We ran PBE0-D3(BJ)//ωB97X-D3(BJ) on the gas-phase ion-pair formation e⁻ + TaCl3(NMe2) → TaCl3⁻ + NMe2⁺ (rearranged) + e⁻ (remark: not checked against measurements; a ground state's spin is unsure) and found that its thermochemical threshold energy at 0 K is 8.26 eV.
When a parallel-plate capacitor of wurtzite-type Al0.67Sc0.33N(0001) with both Mo(110) plates grounded (8 cation planes thick, ordered alloy with zigzag chains of the rarer cation, bcc Mo strained to fit the film, single domain, with Si in place of all the outermost cations at its top interface, polarized toward the top interface) is calculated with LDA on r²SCAN+rVV10 geometries (remark: not checked against measurements), the shift of the top interface's electron barrier from the stoichiometric interface's is 0.55 eV.